At the r2SCAN+rVV10 level, the reaction SiH4(g) + Cl* → H* + SiH3Cl(g) (exchange with a surface group; the two bonds swap partners) at a surface Si atom on Cl-covered Si(001)-2×1, with one P atom just under the site (2.36 nm² cell) (remark: not checked against measurements) shows a reactant adsorption energy (negative if bound) of -0.13 eV, an overall reaction energy, from separated reactants to separated products of 0.00 eV and a reaction energy from separated reactants to adsorbed products, before desorption of 0.20 eV.

At the transition-state theory on PBEsol with r2SCAN+rVV10's prefactor level, a single Cu adatom at an A step (with a square microfacet), with Sn in every second site of its edge, of Cu(111) (remark: the same calculation in r2SCAN+rVV10 missed its lab check on barriers; the adatom is metastable, as it's lower once it enters or rearranges the surface; the added element's arrangement is assumed) shows an interlayer mass-transport rate per path, hopping mechanism, downward, at 25 °C of 76 s⁻¹, an interlayer mass-transport rate per path, hopping mechanism, downward, at 100 °C of 10000 s⁻¹, an interlayer mass-transport rate per path, hopping mechanism, downward, at 250 °C of 2.7e+06 s⁻¹ and an interlayer mass-transport rate per path, hopping mechanism, downward, at 400 °C of 5.8e+07 s⁻¹.

At the PBEsol level, the band of the less bonded N-H stretch of hydrogen-bonded NH2 bonded to Al (one mode per cell) at the reacting site after the step N-H* + SiMe3(NMe2) → N-SiMe3* + HNMe2 on NH₂/H-terminated AlN(10-10) (one NH₂ on each surface Al, one H on each surface N) (cell area 0.9 nm²) (remark: the product may have lower forms) shows an average interatomic distance in the bonds that stretch of 1.022 Å.

According to HSE06, an Y atom occupying a Zn lattice site (YZn) in ZnO (q = +1) has an Y–O interatomic distance (3 closest O neighbours) of 2.11 Å, a k_stretch(Y–O) for the 3 nearest O atoms of 10.8 eV/Å², an Y–O distance (4th nearest O atom) of 2.15 Å and an Y–O stretching force constant for the 4th nearest O atom of 9.0 eV/Å².